| Crystal | Case | Theory | Remark | Asymptotic reaction energy (separated reactants to separated products) [eV] |
|---|---|---|---|---|
| a Si dangling bond (backed by three Si) near the interface of HfSiO4 on Si(001) | 0.5 Å into the Si from interface 2, the lower (001) face of Si against HfSiO4, total charge 0, reaction: Si• + HCl → Si-Cl + H | HISS | one path at one site in one model; not checked against measurements | 0.64 |
| Si DB backed by three Si atoms near the Si(001)/Al2O3 interface | 0.9 Å into the Si from interface 1, the upper (001) face of Si against Al2O3, total charge 0, reaction: Si• + HF → Si-F + H | r2SCAN+rVV10 | one path at one site in one model; not checked against measurements | 0.52 |
| Si DB backed by three Si atoms near the Si(001)/HfO2 interface | 0.7 Å into the Si from interface 2, the lower (001) face of Si against HfO2, total charge 0, reaction: Si-H + HCl → Si-Cl + H2 | HISS | one path at one site in one model; not checked against measurements | -0.77 |
| an In dangling bond (backed by two As and one O) near the interface of Al2O3 on In-terminated InAs(001) | 0.7 Å into the InAs from interface 2, the lower cation-terminated (001) face of InAs against Al2O3, total charge 0, reaction: In• + HF → In-F + H | HISS | one path at one site in one model; not checked against measurements | 0.84 |
| N3≡Ga• dangling bond near the SiO2/Al0.25Ga0.75N polar-face interfaces | 0.6 Å into the Al0.25Ga0.75N from interface 1, the metal face, (0001), of Al0.25Ga0.75N against SiO2, total charge 0, reaction: Ga• + HCl → Ga-Cl + H | HISS | one path at one site in one model; not checked against measurements | -0.09 |
| a Si dangling bond (backed by three Si) near the interface of SiO2 on Si(001) (model 3) | 0.8 Å into the Si from interface 2, total charge 0, reaction: Si• + HCl → Si-Cl + H | r2SCAN+rVV10 | one path at one site in one model; may include a change elsewhere in the stack; not checked against measurements | 0.94 |
| •Si≡C3 defect near the interface of SiO2 on polar-face 4H-SiC in model 3 | 0.6 Å into the 4H-SiC from interface 1, the Si face, (0001), of 4H-SiC against SiO2, total charge 0, reaction: Si• + HF → Si-F + H | LC-ωPBE | one path at one site in one model; not checked against measurements | -0.67 |
| a Ge dangling bond (backed by three Ge) near the interface of GeO2 on Ge(001) | 1.5 Å into the Ge from interface 2, total charge 0, reaction: Ge• + HCl → Ge-Cl + H | RPBE | one path at one site in one model; an end point may not be fully relaxed; not checked against measurements | 2.50 |
| Ge•(Si₂Ge) dangling bond near the relaxed Si0.5Ge0.5(001)/SiO2 boundary | 0.9 Å into the Si0.5Ge0.5 from interface 1, total charge 0, reaction: Ge• + HCl → Ge-Cl + H | LC-ωPBE | one path at one site in one model; an end point may not be fully relaxed; not checked against measurements | 1.06 |
| Ga dangling bond with two As and one O back-bond near the Al2O3/cation-terminated In0.5Ga0.5As(001) interface | 0.5 Å into the In0.5Ga0.5As from interface 2, the lower cation-terminated (001) face of In0.5Ga0.5As against Al2O3, total charge 0, reaction: Ga• + H2 → Ga-H + H | r2SCAN+rVV10 | one path at one site in one model; not checked against measurements | 1.62 |
| a Ga dangling bond (backed by three N) near the interface of Si3N4 on the polar faces of GaN | 0.6 Å into the GaN from interface 1, the Ga face, (0001), of GaN against Si3N4, total charge 0, reaction: Ga-H + HF → Ga-F + H2 | HISS | one path at one site in one model; not checked against measurements | -0.93 |
| Ge dangling bond back-bonded to two Ge and one O near the SiO2/Ge(001) interface | 0.6 Å into the Ge from interface 1, total charge 0, reaction: Ge• + H2 → Ge-H + H | hybrid DFT (HSE06) | one path at one site in one model; not checked against measurements | 1.40 |
| N3≡Ga• dangling bond near the SiO2/GaN polar-face interfaces | 0.7 Å into the GaN from interface 1, the Ga face, (0001), of GaN against SiO2, total charge 0, reaction: Ga• + H2 → Ga-H + H | hybrid DFT (HSE06) | one path at one site in one model; not checked against measurements | 1.19 |